First-principles data

amorphous SiO2 with 4.1 OH/nm², tetraisopropoxohafnium adsorbed on a full inhibitor layer of bis(dimethylamino)dimethylsilane (bound by SiMe2(NMe2)2 + H* → SiC4H12N* + C2H7N; 2.1 per nm²), less one molecule per cell,, cell footprint 1.45 nm² by transition-state theory on rev-vdW-DF2//r2SCAN+rVV10 (remark: not checked against measurements; crowded by its periodic images; one patch of a glass that a learned potential made; the reference layer relaxed to a lower form; the slab has a lower form; with estimated vibrations) -> Arrhenius activation energy of molecular desorption at 250 °C 0.97 eV, log10 of the molecular desorption rate constant in s⁻¹ at 150 °C 8.3, log10 of the molecular desorption rate constant in s⁻¹ at 250 °C 10.5, log10 of the molecular desorption rate constant in s⁻¹ at 350 °C 12.0
bare Ru(0001), MoCl5 adsorbed on a full inhibitor layer of trimethoxy(propyl)silane (bound by Si(nPr)(OMe)3 → SiC6H15O3* + ½ H2; 1.9 per nm²), less one molecule per cell,, 1.57 nm² cell by transition-state theory on rev-vdW-DF2//r2SCAN+rVV10 (remark: not checked against measurements; with estimated vibrations) -> Arrhenius activation energy of molecular desorption at 400 °C 5.37 eV, log10 of the molecular desorption rate constant in s⁻¹ at 250 °C -33.1, log10 of the molecular desorption rate constant in s⁻¹ at 400 °C -21.6, log10 of the molecular desorption rate constant in s⁻¹ at 550 °C -14.3
amorphous HfO2 with 6.7 OH/nm², butylphosphonic acid adsorbed, cell footprint 1.19 nm² by transition-state theory on ωB97M-V//r2SCAN+rVV10 (remark: not checked against measurements; one patch of a glass that a learned potential made) -> Arrhenius activation energy of molecular desorption at 250 °C 2.14 eV, log10 of the molecular desorption rate constant in s⁻¹ at 150 °C -4.7, log10 of the molecular desorption rate constant in s⁻¹ at 250 °C 0.2, log10 of the molecular desorption rate constant in s⁻¹ at 350 °C 3.5, log10 of the molecular desorption rate constant in s⁻¹ at 450 °C 5.9
OH-terminated a-Al2O3 (7.2 groups/nm²) following O–H* + Ru(tmm)(CO)3(g) → O–Ru(CO)3(tmm·H)*, H2 adsorbed, cell footprint 1.11 nm² by transition-state theory on rev-vdW-DF2//r2SCAN+rVV10 (remark: not checked against measurements; one patch of a glass that a learned potential made; the precursor's own reaction is doubtful; the slab has a lower form) -> Arrhenius activation energy of molecular desorption at 250 °C 0.03 eV, log10 of the molecular desorption rate constant in s⁻¹ at 150 °C 12.7, log10 of the molecular desorption rate constant in s⁻¹ at 250 °C 12.8, log10 of the molecular desorption rate constant in s⁻¹ at 350 °C 12.8, log10 of the molecular desorption rate constant in s⁻¹ at 450 °C 12.8
clean (111) surface of copper, pentanenitrile adsorbed, cell footprint 0.88 nm² by transition-state theory on rev-vdW-DF2//r2SCAN+rVV10 (remark: this method missed its lab check on desorption) -> Arrhenius activation energy of molecular desorption at 250 °C 0.62 eV, log10 of the molecular desorption rate constant in s⁻¹ at 150 °C 9.7, log10 of the molecular desorption rate constant in s⁻¹ at 250 °C 11.1, log10 of the molecular desorption rate constant in s⁻¹ at 350 °C 12.1, log10 of the molecular desorption rate constant in s⁻¹ at 450 °C 12.7
bare TiN(100) surface, MoO2Cl2 adsorbed on a full inhibitor layer of HCOOH (bound by HCOOH → CHO2* + ½ H2; 5.6 per nm²), less one molecule per cell,, cell footprint 1.78 nm² by transition-state theory on r2SCAN+rVV10 (remark: not checked against measurements; with estimated vibrations) -> Arrhenius activation energy of molecular desorption at 400 °C 2.34 eV, log10(ν_des / s⁻¹) for desorption of the intact molecule at 400 °C 19.1, log10 of the molecular desorption rate constant in s⁻¹ at 250 °C -3.5, log10 of the molecular desorption rate constant in s⁻¹ at 400 °C 1.6, log10 of the molecular desorption rate constant in s⁻¹ at 550 °C 4.7
clean (110) surface of tungsten, tetrakis(dimethylamido)molybdenum adsorbed, cell footprint 1.13 nm² by transition-state theory on optB88-vdW//r2SCAN+rVV10 (remark: not checked against measurements; a lower, reacted state exists; the adsorbed molecule has a nearly broken bond) -> Arrhenius activation energy of molecular desorption at 250 °C 4.15 eV, log10 of the molecular desorption rate constant in s⁻¹ at 150 °C -26.4, log10 of the molecular desorption rate constant in s⁻¹ at 250 °C -16.9, log10 of the molecular desorption rate constant in s⁻¹ at 350 °C -10.6, log10 of the molecular desorption rate constant in s⁻¹ at 450 °C -5.9
amorphous Si3N4 with 4.3 NH2 and 4.3 NH per nm², dichlorodimethylsilane adsorbed, 1.16 nm² cell by transition-state theory on r2SCAN+rVV10 (remark: not checked against measurements; one patch of a glass that a learned potential made; the slab has a lower form) -> Arrhenius activation energy of molecular desorption at 250 °C 0.45 eV, log10(ν_des / s⁻¹) for desorption of the intact molecule at 250 °C 17.3, log10 of the molecular desorption rate constant in s⁻¹ at 150 °C 11.9, log10 of the molecular desorption rate constant in s⁻¹ at 250 °C 13.0
amorphous TiO2 with 4.1 OH/nm², (ethylcyclopentadienyl)(pyrrolyl)ruthenium adsorbed, cell footprint 1.46 nm² by transition-state theory on rev-vdW-DF2//r2SCAN+rVV10 (remark: not checked against measurements; one patch of a glass that a learned potential made) -> Arrhenius activation energy of molecular desorption at 250 °C 1.41 eV, log10 of the molecular desorption rate constant in s⁻¹ at 150 °C 2.1, log10 of the molecular desorption rate constant in s⁻¹ at 250 °C 5.3, log10 of the molecular desorption rate constant in s⁻¹ at 350 °C 7.5, log10 of the molecular desorption rate constant in s⁻¹ at 450 °C 9.0
hydroxylated monoclinic ZrO2(-111), with 4.5 bridging OH per nm², bis(cyclopentadienyl)dimethylhafnium adsorbed, 1.33 nm² cell by transition-state theory on rev-vdW-DF2//r2SCAN+rVV10 (remark: not checked against measurements; includes a rearrangement of the surface) -> Arrhenius activation energy of molecular desorption at 250 °C 0.78 eV, log10 of the molecular desorption rate constant in s⁻¹ at 150 °C 8.7, log10 of the molecular desorption rate constant in s⁻¹ at 250 °C 10.5, log10 of the molecular desorption rate constant in s⁻¹ at 350 °C 11.7, log10 of the molecular desorption rate constant in s⁻¹ at 450 °C 12.6